Computed values

Task: estimate the r²SCAN+rVV10//PBE0-D3(BJ) result for the gas-phase reaction SiI3OC(CH3)(CHC(CH3)(O)) → SiIOC(CH3)(CHC(CH3)(O)) + I2 (remark: not checked against measurements).
Answer: reaction enthalpy at 298 K 199.3 kJ/mol

Q: What does PW6B95-D3(BJ)//ωB97X-D3(BJ) give for the gas-phase silylation SiH(CH3)3 + Si2H6 → CH3Si(CH3)2SiH3 + SiH4 (remark: not checked against measurements)?
A: The reaction enthalpy at 298 K is 3.1 kJ/mol.

Task: estimate the r²SCAN+rVV10//PBE0-D3(BJ) result for the gas-phase reaction MoCp2Cl2 → MoCpCl2 + Cp (remark: not checked against measurements).
Answer: reaction enthalpy at 298 K 243.6 kJ/mol

Q: What does ωB97M-V//ωB97X-D3(BJ) give for the gas-phase protolysis SiHCl3 + CH3CH(CH3)OH → SiCl3OCH(CH3)2 + H2?
A: The reaction enthalpy at 298 K is -110.1 kJ/mol, the Gibbs energy of reaction at 100 °C and 1 bar is -88.3 kJ/mol, the Gibbs energy of reaction at 200 °C and 1 bar is -81.9 kJ/mol, the Gibbs energy of reaction at 300 °C and 1 bar is -75.7 kJ/mol and the Gibbs energy of reaction at 400 °C and 1 bar is -69.6 kJ/mol.

Q: What does r²SCAN-D4//ωB97X-D3(BJ) give for the gas-phase addition MoO2(acac)2 + H2O → MoO(acac)2(OH)2 (acac: acetylacetonate) (remark: not checked against measurements)?
A: The reaction enthalpy at 298 K is 46.4 kJ/mol.

Q: What does CCSD(T)//ωB97X-D3(BJ) give for the gas-phase oxidative addition RhCp(CO) + CH4 → RhH(CH3)Cp(CO) (remark: the same calculation in ωB97M-V missed its lab check on transition metals' reaction enthalpies)?
A: The reaction enthalpy at 298 K is -81.0 kJ/mol.

Task: estimate the ωB97M-V//ωB97X-D3(BJ) result for the gas-phase abstraction Co(tmeda)Cl2 + H → Co(CH3N(CH3)CH2CHN(CH3)CH3)Cl2 + H2 (tmeda: tetramethylethylenediamine) (remark: this method missed its lab check on transition metals' reaction enthalpies; spin-contaminated).
Answer: reaction enthalpy at 298 K -35.0 kJ/mol, Gibbs energy of reaction at 100 °C and 1 bar -47.6 kJ/mol, Gibbs energy of reaction at 200 °C and 1 bar -50.8 kJ/mol, Gibbs energy of reaction at 300 °C and 1 bar -54.0 kJ/mol and Gibbs energy of reaction at 400 °C and 1 bar -57.2 kJ/mol

Q: What does r²SCAN+rVV10//PBE0-D3(BJ) give for the gas-phase reaction AlH2(Me-amd) → AlH2(CH3) + CH3NCNCH3 (Me-amd: N,N'-dimethylacetamidinate) (remark: not checked against measurements)?
A: The reaction enthalpy at 298 K is 274.1 kJ/mol.

Q: What does ωB97M(2)//PBE0-D3(BJ) give for the gas-phase reaction RhH(CO)4 → Rh(CO)4 + H (remark: not checked against measurements)?
A: The reaction enthalpy at 298 K is 295.2 kJ/mol.

Task: estimate the PW6B95-D3(BJ)//ωB97X-D3(BJ) result for the gas-phase reaction C6H5NH2 + Si(OH)(OSiH3)3 → H2O + Si(OSiH3)3(NHC6H5) (second reactant: a molecular model of a lone silanol; surface modeled: silica) (remark: not checked against measurements).
Answer: reaction enthalpy at 298 K 31.8 kJ/mol

Q: What does r²SCAN-D4//ωB97X-D3(BJ) give for the gas-phase abstraction pathway from BCl₃ + SiH₃ to BCl₂ + SiH₃Cl?
A: The reaction enthalpy at 298 K is 38.4 kJ/mol.

Task: estimate the ωB97M(2)//PBE0-D3(BJ) result for the gas-phase reaction Rh(Me-amd)(cod) + H2 → RhH(cod) + HMe-amd (Me-amd: N,N'-dimethylacetamidinato, cod: 1,5-cyclooctadiene) (remark: not checked against measurements).
Answer: reaction enthalpy at 298 K 156.0 kJ/mol

Task: estimate the ωB97M-V//ωB97X-D3(BJ) result for the gas-phase reaction MoF6 + cyclo[NHSiH2NHSiH2] → Mo(NHSiH2NHSiH2F)F5 (second reactant: a molecular model of a silazane ring of two Si; surface modeled: silicon nitride) (remark: not checked against measurements; a structure keeps a stray imaginary mode).
Answer: reaction enthalpy at 298 K -156.2 kJ/mol, Gibbs energy of reaction at 100 °C and 1 bar -105.2 kJ/mol, Gibbs energy of reaction at 200 °C and 1 bar -90.2 kJ/mol, Gibbs energy of reaction at 300 °C and 1 bar -75.1 kJ/mol and Gibbs energy of reaction at 400 °C and 1 bar -60.1 kJ/mol

Q: What does ωB97M-V//PBE0-D3(BJ) give for the gas-phase reaction GeH3(OiPr) → GeH4 + Me2CO (remark: not checked against measurements)?
A: The reaction enthalpy at 298 K is 63.1 kJ/mol, the Gibbs energy of reaction at 298 K and 1 bar is 20 kJ/mol, the Gibbs energy of reaction at 500 K and 1 bar is -10 kJ/mol and the Gibbs energy of reaction at 700 K and 1 bar is -39 kJ/mol.

Q: What does ωB97M-V//PBE0-D3(BJ) give for the gas-phase reaction B(tBu)3 → BH(tBu)2 + Me2C=CH2 (remark: not checked against measurements)?
A: The reaction enthalpy at 298 K is 34.7 kJ/mol, the Gibbs energy of reaction at 298 K and 1 bar is -28 kJ/mol, the Gibbs energy of reaction at 500 K and 1 bar is -71 kJ/mol and the Gibbs energy of reaction at 700 K and 1 bar is -113 kJ/mol.

Task: estimate the PBE0-D3(BJ) result for the gas-phase reaction cyclo[CH2CH2CH2CHCH] → CpH + H2 (remark: not checked against measurements).
Answer: reaction enthalpy at 298 K 112.1 kJ/mol and reaction entropy at 298 K and 1 bar 114 J/(mol K)